r2SCAN+rVV10 gives (001)-oriented polar orthorhombic Hf<sub>0.5</sub>Zr<sub>0.5</sub>O<sub>2</sub> (space group Pca2_1) between short-circuited (110)-oriented tungsten electrodes (8 cation planes thick, ordered alloy, bcc W strained to fit the film, abrupt single-domain model, polarization counted from cubic fluorite, at the interface that the polarization points away from) (remark: not checked against measurements) an areal density of contacts from the film's Hf to the electrode's W of 15.1 per nm², a shortest length of contacts from the film's Hf to the electrode's W of 2.95 Å and a mean length of contacts from the film's Hf to the electrode's W of 3.52 Å.